First-principles data

At the r²SCAN, with independent particles level, LiPd4Bi in #12 shows a k_film(248 nm) of 1.79 and an index of refraction of the film at 248 nm of 1.60.
According to r²SCAN+U with the gap of HSE06, with independent particles, Ca3FeMoO7 in #8 has a k_film(248 nm) of 1.19 and an index of refraction of the film at 248 nm of 2.18.
At the r²SCAN+rVV10, with independent particles level, Sr3Al2Sn2 in Immm shows a k_film(248 nm) of 2.07 and an index of refraction of the film at 248 nm of 1.27.
At the r²SCAN, with independent particles level, FeCo6 in #148 shows a k_film(248 nm) of 2.40 and an index of refraction of the film at 248 nm of 1.00.
According to r²SCAN, with independent particles, ThCo2Ni3 in #65 has a k_film(248 nm) of 2.54 and an index of refraction of the film at 248 nm of 1.83.
According to r²SCAN, with independent particles, Ca2BiO4 in Pbam has a k_film(248 nm) of 0.61 and an index of refraction of the film at 248 nm of 2.43.
According to r²SCAN, with independent particles, Gd2Ni2Pb in #65 has a k_film(248 nm) of 2.35 and an index of refraction of the film at 248 nm of 1.51.
According to r²SCAN with the gap of HSE06, with independent particles, Sr2Ca2Bi2O in #139 has a k_film(248 nm) of 1.95 and an index of refraction of the film at 248 nm of 2.28.
At the r²SCAN with the gap of HSE06, with independent particles level, CaRuO4 in #2 shows a k_film(248 nm) of 0.85 and an index of refraction of the film at 248 nm of 2.28.
According to r²SCAN+rVV10, with independent particles, Sn3SbTe2 in #71 has a k_film(248 nm) of 1.65 and an index of refraction of the film at 248 nm of 0.76.
At the r²SCAN+D4, with independent particles level, trigonal IrTe2 shows a k_film(248 nm) of 1.90 and an index of refraction of the film at 248 nm of 2.28.
According to r²SCAN with the gap of HSE06, with independent particles, LuCu2O4 in I41/a has a k_film(248 nm) of 1.23 and an index of refraction of the film at 248 nm of 1.86.
According to r²SCAN, with independent particles, full-Heusler Co2FeIn has a k_film(248 nm) of 1.85 and an index of refraction of the film at 248 nm of 1.92.
At the r²SCAN, with independent particles level, HfSiAs in P4/nmm shows a k_film(248 nm) of 2.64 and an index of refraction of the film at 248 nm of 2.82.
According to r²SCAN with the gap of HSE06, with independent particles, La3IrO7 in #63 has a k_film(248 nm) of 0.26 and an index of refraction of the film at 248 nm of 2.15.
According to r²SCAN with the gap of HSE06, with independent particles, SrZrTeO6 in #149 has a k_film(248 nm) of 0.01 and an index of refraction of the film at 248 nm of 2.10.
According to r²SCAN, with independent particles, ZrMn6Si6 in #191 has a k_film(248 nm) of 2.30 and an index of refraction of the film at 248 nm of 2.83.
According to r²SCAN with the gap of HSE06, with independent particles, BiRuO4 in #15 has a k_film(248 nm) of 1.01 and an index of refraction of the film at 248 nm of 2.14.
According to r²SCAN with the gap of HSE06, with independent particles, BiWAsO6 in Amm2 has a k_film(248 nm) of 0.27 and an index of refraction of the film at 248 nm of 2.86.
According to r²SCAN+rVV10, with independent particles, CuAsSe in #62 has a k_film(248 nm) of 1.28 and an index of refraction of the film at 248 nm of 2.24.
At the r²SCAN+U with the gap of HSE06, with independent particles level, schafarzikite (FeSb2O4) shows a k_film(248 nm) of 0.98 and an index of refraction of the film at 248 nm of 2.56.
According to r²SCAN with the gap of HSE06, with independent particles, La6OsO12 in R-3 has a k_film(248 nm) of 0.39 and an index of refraction of the film at 248 nm of 1.89.
At the r²SCAN, with independent particles level, Mg4ZrPd15 in P4/mmm shows a k_film(248 nm) of 2.22 and an index of refraction of the film at 248 nm of 1.30.
According to r²SCAN, with independent particles, Li2Ca6Zn in #69 has a k_film(248 nm) of 1.21 and an index of refraction of the film at 248 nm of 1.13.